First-principles data

Calculations on Cu2As deposited on GaAs(100) with r²SCAN with HSE06 band edges (remark: this method failed its lab check) yield an electron barrier of 0.86 eV and a hole barrier of 0.36 eV.